| Formula | Space group | System | Functional | Remark | Result |
|---|---|---|---|---|---|
| tetragonal Mg2ZrO4 | I41/amd | F dopant on an O site (F_O), substituted fraction x = 1/16 | r2SCAN | - | lattice parameter a 6.133 Å; unit-cell parameter c 8.676 Å; avg. dopant–NN distance (4 neighbors) 2.215 Å; relative change in volume per atom 1.421 % |
| (001)-oriented orthorhombic TlCO2H surface | Pnna | slab thickness = 8.7 Å | HSE06 | - | electron affinity 2.77 eV |
| tetragonal CsCaP | P4/nmm | K dopant on a Ca site (K_Ca), substituted fraction x = 1/8 | PBEsol | - | theoretical maximum bandgap in the neighbourhood of the Fermi energy 1.465 eV; theoretical energy gap between occupied and unoccupied states 0.000 eV |
| (101)-oriented tetragonal Nb2Ru3Al surface | P4/mmm | slab thickness = 11.7 Å | r2SCAN | - | work function Φ 3.54 eV |
| (101)-oriented tetragonal Zr4CuAs surface | P4/mcc | slab thickness = 4.1 Å | r2SCAN | - | average nearest-neighbor distance 2.710 Å; extent of the slab's atomic coordinates along the surface normal 2.891 Å; shortest interatomic distance 2.550 Å |
| (10-10)-oriented hexagonal ZrPd2Sb surface | P63/mmc | slab thickness = 3.8 Å | PBEsol | - | work function Φ 4.00 eV |
| tetragonal V5Ga3 | I-4m2 | - | r2SCAN | - | cell volume per atom 13.6 Å³ per atom |
| monoclinic In3GaAl2Sb6 | P2 | Tl dopant on an In site (Tl_In) (site 1 of 2), substituted fraction x = 1/6 | HSE06 | - | theoretical maximum bandgap in the neighbourhood of the Fermi energy 0.685 eV; theoretical energy gap between occupied and unoccupied states 0.685 eV |
| (100)-oriented orthorhombic CoPTe surface | Pmn21 | slab thickness = 9.0 Å | LDA | - | work function Φ 4.94 eV |
| Th2NSbO | I-4m2 | - | PBEsol | without LO-TO splitting | highest Γ-point phonon frequency 489 cm^-1 |
| triclinic Sn2Si4C3Ge3 | P1 | neutral C-site vacancy (V_C) (next to 3 Si and 1 Sn), 24-atom supercell | PBEsol | - | DOS near E_F (about ±0.4 eV) 0.164 states/eV per atom |
| V4CrFe3 | P4/mmm | neutral Fe vacancy (8-fold site), 32-atom cell | LDA | doubtful | cell spin magnetic moment 0.974 Bohr magnetons |
| (100)-oriented tetragonal Ta4Ir surface | I4/m | slab thickness = 10.7 Å | r2SCAN | - | average nearest-neighbor distance 2.730 Å; extent of the slab's atomic coordinates along the surface normal 9.776 Å; shortest interatomic distance 2.672 Å |
| YFBr2 | - | two-dimensional crystal | HSEsol | - | electron affinity 3.34 eV |
| (11-20)-oriented trigonal SrGeTeO6 surface | P312 | slab thickness = 10.2 Å | HSE06 | - | theoretical minimum vertical band gap 3.658 eV |
| tetragonal CoNi2AgAl4 | P4/mmm | neutral Ag-site vacancy (V_Ag), 32-atom supercell | PBEsol | doubtful | cell spin magnetic moment 1.704 Bohr magnetons |